Crystal  System  Method  Remark  Solute-to-nearest-Al distance for the H solute [Å]  Bader charge of the hydrogen solute [e]  Atomic volume of the H solute (Voronoi) [Å³]
interstitial H at the (101)[010] symmetric tilt grain boundary in θ-CuAl$_2$  solute at its minimum-energy site, area per solute 0.92 nm²  DFT (r2SCAN)  a lower structure of the clean boundary exists  1.66  -0.95  12.0